{"formula": "Cl on O's site in amorphous In-Ga-Zn oxide (In:Ga:Zn = 10:1:1)", "case": "at an O site originally bonded to Ga at 1.84 Å, In at 2.04 Å, In at 2.14 Å", "xc": "r²SCAN", "remark": "a learned potential made the glass; not checked against measurements; one site in one model; includes a lasting rearrangement of the glass", "Fermi level, counted upwards from the conduction band minimum, at which the ion takes two electrons and parts into a neutral O vacancy and a distant ion (charge +1) [eV]": 0.61}
{"formula": "clean (-111) face of ZrO2 in the monoclinic phase", "case": "O atom (bonded to C, and to Zr of the surface; O-C 1.16 Å, O-surface Zr 2.49 Å; one of 2 alike) of intact adsorbed dicobalt hexacarbonyl tert-butylacetylene, coverage 0.75 per nm²", "xc": "r²SCAN ΔSCF on r²SCAN+rVV10 geometries", "remark": "its lab check passed, but had no case like this; at best metastable, as a reacted form is lower; less sure, as electrons probably drifted into a level that the hole pulls down", "core-level O 1s binding energy (from the vacuum level of the adsorbate-free surface, calibrated to one measured line) [eV]": 538.30, "core-level O 1s binding-energy shift (relative to the substrate's own line) [eV]": 3.15, "final-state (screening) part of the O 1s shift (relative to the substrate's own line) [eV]": 0.72}
{"formula": "clean (-111) face of HfO2 in the monoclinic phase", "case": "surface Hf atom (bonded to 6 O, and to Cl of the adsorbate; 1.3 Å below the adsorbate-free surface's top heavy atom; one of 2 alike) beside reacted SiH3Cl (split into SiH3 (on O) and Cl (on Hf)), coverage 0.76 per nm²", "xc": "HSE06 ΔSCF on r²SCAN+rVV10 geometries", "remark": "its lab check passed, but had no case like this; its calibration, in a metal, may not carry over; other products may be lower; less sure for a transition metal in a compound", "core-level Hf 4f7/2 binding energy (from the vacuum level of the adsorbate-free surface, calibrated to one measured line) [eV]": 21.69}
{"formula": "MoSi2(112) surface reaction MoF6* → MoF5* + F* (tetragonal structure, Si-terminated slab, 7.3 at./nm² of preadsorbed F)", "case": "1.24 nm² cell", "xc": "r²SCAN+rVV10//rev-vdW-DF2", "remark": "the same calculation in rev-vdW-DF2 missed its lab check on clean surfaces' barriers; the surface itself rearranges; the layer rearranges into a higher form than its reference, and a lower one may exist; may include a further rebuilding of the surface; any barrier to entering the layer is left out; the saddle is mainly another motion than the bond's breaking", "energy of the transition state relative to the gas-phase reactant [eV]": -1.20}